First-principles data

Q: What does r²SCAN-D4//rev-vdW-DF2 give for the vaporization of solid CdBr₂ according to 2 CdBr₂(s) → Cd₂Br₄(g) (layered structure, space group R-3m, 1 formula unit per primitive cell) (remark: the same calculation in rev-vdW-DF2 missed its lab check on differences between like compounds; the volume may be wrong, to judge by measurements)?
A: The static sublimation energy without vibrational contributions is 244.5 kJ/mol and the molar enthalpy of sublimation at T = 298 K is 239.8 kJ/mol.

Q: What does r²SCAN+rVV10//rev-vdW-DF2 give for solid Ti(C9H20N3)2Cl2 (C9H20N3 has SMILES CCN=C([N-]C(C)(C)C)N(C)C) (molecular crystal, space group P21/c, 4 formula units per primitive cell, hypothetical packing copied from the Zr analogue, an ordered model of a disordered crystal) (remark: the same calculation in rev-vdW-DF2 missed its lab check on differences between like compounds)?
A: The static sublimation energy without vibrational contributions is 171.8 kJ/mol and the heat of sublimation at 298 K (approximated as static energy − 2RT) is 166.9 kJ/mol.

Task: estimate the PBE0-D4//rev-vdW-DF2 result for the sublimation 1/2 Al2(hmds)2(Me)2(NH2)2(s) → AlC7H23N2Si2(g) (molecular crystal, space group P21/c, 2 formula units per primitive cell, hypothetical packing copied from the Ga analogue) (remark: the same calculation in rev-vdW-DF2 missed its lab check on differences between like compounds).
Answer: static sublimation energy without vibrational contributions 186.8 kJ/mol and molar enthalpy of sublimation at T = 298 K 179.2 kJ/mol

Q: What does rev-vdW-DF2 give for solid Ir(C12H15Si)(cod) (C12H15Si has SMILES C[Si](C)(C)[c-]1ccc2ccccc21) (molecular crystal, space group Pbca, 8 formula units per primitive cell, hypothetical packing copied from the Co analogue) (remark: this method missed its lab check on differences between like compounds; this functional's sublimation energies depend on the pseudopotentials)?
A: The static sublimation energy without vibrational contributions is 129.5 kJ/mol, the heat of sublimation at 298 K (approximated as static energy − 2RT) is 124.6 kJ/mol, the energy required to separate the crystal into isolated molecules frozen at their crystal geometry is 131.0 kJ/mol and the single-molecule energy change on optimisation in vacuo from the solid-state geometry is -1.4 kJ/mol.

Q: What does r²SCAN+rVV10//rev-vdW-DF2 give for solid Y(C9H15O2)3(bipy) (C9H15O2 has SMILES CC(C)C(=O)C=C([O-])C(C)C) (molecular crystal, space group P1̄, Z = 4 in the primitive cell, hypothetical structure based on the Er analogue) (remark: the same calculation in rev-vdW-DF2 missed its lab check on differences between like compounds)?
A: The static sublimation energy without vibrational contributions is 200.6 kJ/mol and the heat of sublimation at 298 K (approximated as static energy − 2RT) is 195.6 kJ/mol.

Q: What does r²SCAN-D4//rev-vdW-DF2 give for solid Cu(hfac)2(C4H4N2) (C4H4N2 has SMILES c1cncnc1) (molecules joined by long bonds, space group I41cd, 8 formula units per primitive cell) (remark: the same calculation in rev-vdW-DF2 missed its lab check on differences between like compounds)?
A: The static sublimation energy without vibrational contributions is 142.5 kJ/mol, the heat of sublimation at 298 K (approximated as static energy − 2RT) is 137.5 kJ/mol and the static sublimation energy (D4 dispersion term only) is 76.3 kJ/mol.

Q: What does r²SCAN+rVV10//rev-vdW-DF2 give for solid Ti(iPr-amd)2Cl2 (molecular crystal, space group P21/c, Z = 8 in the primitive cell, hypothetical structure based on the Zr analogue) (remark: the same calculation in rev-vdW-DF2 missed its lab check on differences between like compounds; the crystal wasn't fully relaxed)?
A: The static sublimation energy without vibrational contributions is 140.7 kJ/mol and the heat of sublimation at 298 K (approximated as static energy − 2RT) is 135.7 kJ/mol.

Q: What does r²SCAN-D4//rev-vdW-DF2 give for the sublimation Zr2(C7H17N2O)2(OEt)6(s) → Zr2(C7H17N2O)2(OEt)6(g) (C7H17N2O has SMILES CN(C)CC([O-])CN(C)C) (hypothetical molecular crystal isostructural with the Ti analogue, space group P1̄, 2 f.u. per primitive cell, ordered approximation to a disordered crystal) (remark: the same calculation in rev-vdW-DF2 missed its lab check on differences between like compounds)?
A: The static sublimation energy without vibrational contributions is 169.6 kJ/mol, the heat of sublimation at 298 K (approximated as static energy − 2RT) is 164.6 kJ/mol and the static sublimation energy (D4 dispersion term only) is 117.1 kJ/mol.

Q: What does r²SCAN-D4//rev-vdW-DF2 give for the sublimation 1/4 Zn4(C5H9O2)4(Et)4(s) → ZnC7H14O2(g) (C5H9O2 has SMILES [O-]CC1CCCO1) (crystalline molecular solid, I41/a symmetry, primitive-cell Z = 2) (remark: the same calculation in rev-vdW-DF2 missed its lab check on differences between like compounds)?
A: The static sublimation energy without vibrational contributions is 141.1 kJ/mol and the molar enthalpy of sublimation at T = 298 K is 138.1 kJ/mol.

Q: What does rev-vdW-DF2 give for solid Cr(C10H16Si)(CO)3 (C10H16Si has SMILES Cc1ccc([Si](C)(C)C)cc1) (molecular crystal, space group P21/c, 4 formula units per primitive cell) (remark: this method missed its lab check on differences between like compounds; this functional's sublimation energies depend on the pseudopotentials)?
A: The static sublimation energy without vibrational contributions is 120.3 kJ/mol, the heat of sublimation at 298 K (approximated as static energy − 2RT) is 115.3 kJ/mol, the energy required to separate the crystal into isolated molecules frozen at their crystal geometry is 123.7 kJ/mol and the single-molecule energy change on optimisation in vacuo from the solid-state geometry is -3.5 kJ/mol.

Q: What does r²SCAN+rVV10//rev-vdW-DF2 give for solid Zr(C15H28N3)2(NMe2)2 (C15H28N3 has SMILES CN(C)C(=NC1CCCCC1)[N-]C1CCCCC1) (crystalline molecular solid, P21/c symmetry, primitive-cell Z = 4) (remark: the same calculation in rev-vdW-DF2 missed its lab check on differences between like compounds)?
A: The static sublimation energy without vibrational contributions is 199.4 kJ/mol and the heat of sublimation at 298 K (approximated as static energy − 2RT) is 194.4 kJ/mol.

Q: What does r²SCAN+rVV10//rev-vdW-DF2 give for the sublimation 1/2 Hg2(S2CNEt2)4(s) → HgC10H20N2S4(g) (crystalline molecular solid, P21/c symmetry, primitive-cell Z = 2) (remark: the same calculation in rev-vdW-DF2 missed its lab check on differences between like compounds)?
A: The static sublimation energy without vibrational contributions is 169.6 kJ/mol and the heat of sublimation at 298 K (approximated as static energy − 2RT) is 164.6 kJ/mol.

Q: What does PBE0-D4//rev-vdW-DF2 give for solid Fe(C4H6O2)(CO)4 (C4H6O2 has SMILES C=CC(=O)OC) (crystalline molecular solid, P21/c symmetry, primitive-cell Z = 4) (remark: the same calculation in rev-vdW-DF2 missed its lab check on differences between like compounds)?
A: The static sublimation energy without vibrational contributions is 85.2 kJ/mol, the heat of sublimation at 298 K (approximated as static energy − 2RT) is 80.3 kJ/mol and the static sublimation energy (D4 dispersion term only) is 83.5 kJ/mol.